DFT results

Ti2RuB2 (100) (No. 127), 8.7 Å slab; HSE06; calculated energy gap: 0.00 eV
Sc5CuZn4 (No. 123); PBEsol; lowest Γ-point phonon frequency excluding acoustic modes (imaginary reported as negative): 66.36 cm⁻¹
TlCrVI6 (P312); LDA; total magnetic moment per atom: 0.67 μ_B/atom
VRuCoSi3 (No. 160), neutral ruthenium vacancy, 24-atom host supercell; HSE06; N(E) within ~0.4 eV of EF: 0.269 states/eV per atom
Fe3Ga2SiGe3 (No. 63); r2SCAN; N(E) within ~0.4 eV of EF: 0.397 states/eV per atom
SrAgBi (110) (No. 216), 10.0 Å slab; HSE06; electron affinity: 3.30 eV
BaN3Cl (No. 11), neutral argon in an interstitial position, 30-atom supercell, elemental reference states; HSE06; defect formation energy: 2.07 eV
Sc4O (110) (No. 64), 11.2 Å slab; HSE06; N(E) within ~0.2 eV of EF: 0.945 states/eV per atom
La2AgAl7 (No. 115), zinc replacing aluminum (site 2 of 5), sublattice concentration 1/28; HSE06; ΔE_sub: -0.26 eV
Rb2HOBr (100) (No. 11), 13.1 Å slab; LDA; calculated minimum direct energy gap: 2.977 eV
CrMo3C2N2 (No. 156); SevenNet-l3i5 (machine-learned potential); lowest Γ-point phonon frequency excluding acoustic modes (imaginary reported as negative): 41.91 cm⁻¹
BaMg2Au3 (No. 123); LDA; N(E) within ~0.4 eV of EF: 0.433 states/eV per atom